compound, case, functional, remark, result
cluster of 6 W atoms on adsorbate-free Si(100) in the p(2×2) buckled-dimer reconstruction, lowest flat-lying form, r2SCAN+rVV10, an atom lies within the surface; the flat form isn't level, shortest W-W distance within the cluster 2.35 Å; shortest distance to a surface Si atom 2.42 Å; net Bader charge on the cluster 1.39 e; net Hirshfeld spin moment on the cluster 1.2 μB; adhesion energy against the free cluster frozen in this shape (positive if bound) 18.02 eV
"2-atom W cluster on Ru(0001), with a full layer of H in fcc hollows", "lowest form found, including any reaction with the surface", r2SCAN+rVV10, "it reacts with the surface, and a lower structure may well be missing", shortest W-W distance within the cluster 2.55 Å; shortest distance to a surface H atom 1.75 Å; net Bader charge on the cluster 2.19 e; net Hirshfeld spin moment on the cluster 0.0 μB; adhesion energy against the free cluster frozen in this shape (positive if bound) 9.48 eV